{"formula": "diamond (carbon)", "case": "substitutional Be atom, charge +1, spin 3/2, about Td symmetry, nucleus: C with 3 C at 1.51 Å and 1 Be at 1.70 Å, 1.7 Å from the atom with the most spin, mean of 4 alike", "xc": "HSE06", "A_iso(¹³C) [MHz]": 16.2, "axial component b of the carbon-13 hyperfine tensor (A∥ = a + 2b) [MHz]": 12.0, "∫(ρ↑ − ρ↓) dV over the atom's Voronoi cell [electrons]": 0.292, "integrated s spin density inside the atomic PAW sphere [electrons]": 0.013, "spin-up minus spin-down p occupation in the atom's PAW sphere [electrons]": 0.200}
{"formula": "4H-silicon carbide", "case": "complex formed by Si on the C site and O at an interstitial site, 4H polytype, charge -1, spin 1/2, on the hexagonal site of C, about Cs symmetry, nucleus: C with 4 Si at 1.86 to 1.91 Å, 4.25 Å from the atom with the most spin", "xc": "HSE06", "remark": "this charge is never the stable one", "A_iso(¹³C) [MHz]": 17.6, "axial component b of the carbon-13 hyperfine tensor (A∥ = a + 2b) [MHz]": 1.64, "∫(ρ↑ − ρ↓) dV over the atom's Voronoi cell [electrons]": 0.017, "integrated s spin density inside the atomic PAW sphere [electrons]": 0.003, "spin-up minus spin-down p occupation in the atom's PAW sphere [electrons]": 0.008}